Calculated properties

gaseous HfF⁺, singlet, cation of: hafnium monofluoride; ωB97X-D3(BJ); d(Hf–F): 1.811 Å
transition structure for formation of HfHF<sub>3</sub> and SiHCl<sub>2</sub>F via gas-phase ligand exchange of HfF<sub>4</sub> with SiH<sub>2</sub>Cl<sub>2</sub>, singlet path, step 2 of 2; ωB97X-D3(BJ); Hf-F internuclear distance for the bond broken in going from reactants to products: 2.41 Å; hafnium-fluorine bond order from Mayer analysis for the bond that the reaction breaks: 0.17; Si-H internuclear distance for the bond broken in going from reactants to products: 2.35 Å; silicon-hydrogen bond order from Mayer analysis for the bond that the reaction breaks: 0.11; Hf–H distance (bond formed in the reaction): 1.88 Å; Mayer bond order (MBO) of the Hf–H bond created during the reaction: 0.84
gas-phase reaction HfCpCl3 + SiF(OSiH3)3 → HfCl3F + Si(OSiH3)3(cyclo[CHCHCHCHCH]), second reactant: a molecular model of a fluoride; surface modeled: silica; ωB97X-D3(BJ); distance between the newly bonded Hf and F atoms in the first product: 1.89 Å; BO_Mayer(Hf–F) of the new bond in product 1: 1.05; Hf Hirshfeld charge (first product): 0.76 e; Si–C internuclear separation for the new bond in the second-listed product: 1.87 Å; MBO(Si–C) for the new bond in the second product: 0.98; reaction-site Si charge in product 2 (Hirshfeld partitioning): 0.56 e
gaseous HfF3⁺, singlet, cation of: hafnium trifluoride; ωB97X-D3(BJ); r(Hf-F) (center to ligand): 1.847 Å; ∠F–Hf–F: 110 degrees